At the DFT (r2SCAN) level, a Si dangling bond (backed by one Ge, one O and one Si) with added F near the interface of SiO2 on Si0.5Ge0.5(001) strained to Si (0.7 Å into the Si0.5Ge0.5 from interface 2) (remark: one site in one model; the site was built around H, so may be tight; a lower structure may be missing; not checked against measurements) shows a passivation energy referenced to molecular F2 (negative = exothermic, EF at mid-gap of Si0.5Ge0.5) of -4.95 eV and a defect passivation reaction energy from HF evolving 1/2 H2, exothermic negative, EF at midgap of Si0.5Ge0.5 of -2.13 eV.
At the HISS level, a C dangling bond (backed by three Si) with added F near the interface of SiO2 on 4H-SiC(11-20) (0.9 Å into the 4H-SiC from interface 2) (remark: one site in one model; the site was built around H, so may be tight; a lower structure may be missing; not checked against measurements) shows a ΔE_rxn of passivation by atom exchange with molecular F2 (< 0 if exothermic, mid-gap Fermi level in 4H-SiC) of -2.36 eV and a passivation energy ΔE_pass with HF as precursor and 1/2 H2 as by-product (negative = exothermic), EF at midgap of 4H-SiC of 0.68 eV.
According to DFT (r2SCAN), DB_Si (Si2O back-bond configuration) with added F near the HfSiO4/Si(001) interface (0.7 Å into the Si from interface 1, the upper (001) face of Si against HfSiO4) (remark: one site in one model; the site was built around H, so may be tight; a lower structure may be missing; not checked against measurements) has an energy of passivation with F2 molecules as the source or sink of atoms (EF midway between the Si VBM and CBM, negative if exothermic) of -5.32 eV and a defect passivation energy with HF as the reactant and 1/2 H2 as the byproduct (Fermi energy at the center of the silicon bandgap, negative if exothermic) of -2.50 eV.
According to hybrid DFT (HSE06), an O vacancy with added 2 F near the interface of amorphous HfO2 on amorphous SiO2 (model 2) (1.0 Å into the amorphous HfO2 from interface 1) (remark: one site in one model; a lower structure may be missing; not checked against measurements) has an E_reaction (passivation, F2 reservoir) at EF = E_midgap of amorphous HfO2, negative for exothermic of -8.54 eV and a ΔE for passivation by 2 HF with H2 released, negative if exothermic, EF at mid-gap of a-HfO2 of -2.73 eV.
At the HSE06+D3(BJ) level, an O vacancy with added 2 F near the interface of amorphous HfO2 on monolayer MoS2 (1.1 Å into the amorphous HfO2 from interface 1) (remark: one site in one model; the defect moves or rebonds away from this site; a lower structure may be missing; not checked against measurements) shows a passivation reaction energy (negative if exothermic) exchanging atoms with F2 molecules at a Fermi level at mid-gap of monolayer MoS2 of -6.15 eV and a passivation reaction energy (negative if exothermic) from 2 HF, releasing H2 (Fermi level at mid-gap of monolayer MoS2) of -0.34 eV.
At the hybrid DFT (HSE06) level, an N vacancy with added F near the interface of Si3N4 on the polar faces of Al0.25Ga0.75N (1.2 Å into the amorphous Si3N4 from interface 1, the metal face, (0001), of Al0.25Ga0.75N against Si3N4) (remark: one site in one model; not checked against measurements) shows a passivation energy referenced to molecular F2 (negative = exothermic, EF at mid-gap of Al0.25Ga0.75N) of -4.63 eV and a defect passivation reaction energy from HF evolving 1/2 H2, exothermic negative, EF at midgap of Al0.25Ga0.75N of -1.72 eV.
According to DFT (r2SCAN), an O vacancy with 2 F atoms added near the interface between Al2O3 and Ge(001) (0.4 Å into the amorphous Al2O3 from interface 1, the upper (001) face of Ge against Al2O3) (remark: one site in one model; not checked against measurements) has an energy of passivation with F2 molecules as the source or sink of atoms (EF midway between the Ge VBM and CBM, negative if exothermic) of -7.47 eV and a passivation reaction energy (negative if exothermic) from 2 HF, releasing H2 (Fermi level at mid-gap of Ge) of -1.84 eV.
At the DFT (r2SCAN) level, N substituting for O together with added F near the amorphous SiO2/amorphous InGaZnO4 interface (structural model 2) (3.5 Å into the amorphous InGaZnO4 from interface 1) (remark: one site in one model; includes a wider rearrangement of the stack; an unsure charge correction; not checked against measurements) shows an E_reaction (passivation, F2 reservoir) at EF = E_midgap of amorphous InGaZnO4, negative for exothermic of -2.76 eV and a ΔE of the reaction defect + HF → passivated defect + 1/2 H2 at EF = midgap of amorphous InGaZnO4 (ΔE < 0 exothermic) of 0.06 eV.
According to DFT (r2SCAN), an N vacancy plus F close to the interface between Si3N4 and a polar face of GaN (3.4 Å into the amorphous Si3N4 from interface 1, the Ga face, (0001), of GaN against Si3N4) (remark: one site in one model; not checked against measurements) has a passivation energy referenced to molecular F2 (negative = exothermic, EF at mid-gap of GaN) of -4.41 eV and a defect passivation reaction energy from HF evolving 1/2 H2, exothermic negative, EF at midgap of GaN of -1.59 eV.